Q: What does r2SCAN on HSE06 geometries give for a defect pair of lanthanum replacing zirconium and tantalum replacing hafnium in ordered Hf0.5Zr0.5O2 (Pc) (polar orthorhombic phase, Hf and Zr in alternate (001) planes, charge +1, spin 1/2, about C1 symmetry, nucleus: O with 1 O at 2.07 Å, 2 Hf at 2.20 to 2.33 Å and 2 Zr at 2.22 to 2.27 Å, 2.07 Å from the atom with the most spin) (remark: a lower, rearranged state exists; in a test radical the isotropic part was over 25% off the all-electron value)?
A: The ¹⁷O isotropic hyperfine coupling constant is -86.4 MHz and the ¹⁷O anisotropic hfi parameter (A∥ − a)/2 is -62.7 MHz.

Q: What does HSE06 give for a defect pair of lanthanum replacing hafnium and yttrium replacing hafnium in zircon-type HfSiO4 (charge 0, spin 1, about C1 symmetry, nucleus: O with 1 Si at 1.66 Å and 2 Hf at 2.18 to 2.29 Å, 2.26 Å from the atom with the most spin) (remark: the defect's images may have set the spin's place)?
A: The ¹⁷O isotropic hyperfine coupling constant is -26.2 MHz, the ¹⁷O anisotropic hfi parameter (A∥ − a)/2 is -27.4 MHz, the e²qQ/h for ¹⁷O is 4.02 MHz, the nuclear quadrupole coupling asymmetry η is 0.83, the net unpaired spin inside the atomic Voronoi polyhedron is 0.326 electrons and the s contribution to the site's PAW-sphere spin magnetisation is 0.009 electrons.

Task: estimate the PBEsol on HSE06 geometries result for a defect pair of lanthanum replacing hafnium and a lithium interstitial defect in monoclinic HfO2 (P2_1/c) (charge +2, spin 1, about C1 symmetry, nucleus: O with 1 Li at 2.03 Å, 2 Hf at 2.08 to 2.30 Å, 1 O at 2.22 Å and 1 La at 2.38 Å, with the most spin).
Answer: ¹⁷O isotropic hyperfine coupling constant -21.2 MHz, ¹⁷O anisotropic hfi parameter (A∥ − a)/2 -33.5 MHz, e²qQ/h for ¹⁷O -6.54 MHz and net unpaired spin inside the atomic Voronoi polyhedron 0.435 electrons

Q: What does DD-PBE0 on HSE06 geometries give for a defect pair of germanium replacing aluminum and hafnium replacing aluminum in corundum (Al2O3) (charge +1, spin 1/2, about C3 symmetry, nucleus: O with 4 Al at 1.86 to 1.98 Å, 4.91 Å from the atom with the most spin, mean of 3 alike) (remark: this charge is never the stable one)?
A: The ¹⁷O isotropic hyperfine coupling constant is -3.49 MHz, the ¹⁷O anisotropic hfi parameter (A∥ − a)/2 is -0.80 MHz, the e²qQ/h for ¹⁷O is 2.90 MHz and the net unpaired spin inside the atomic Voronoi polyhedron is 0.004 electrons.

Q: What does r2SCAN on HSE06 geometries give for Ni on Zr's site in monoclinic ZrO2 (P21/c) (charge -1, spin 1/2, about C1 symmetry, nucleus: O with 3 Zr at 2.13 to 2.39 Å and 1 Ni at 2.19 Å, 2.19 Å from the atom with the most spin) (remark: in a test radical the isotropic part was over 25% off the all-electron value)?
A: The ¹⁷O isotropic hyperfine coupling constant is -7.03 MHz and the ¹⁷O anisotropic hfi parameter (A∥ − a)/2 is 1.76 MHz.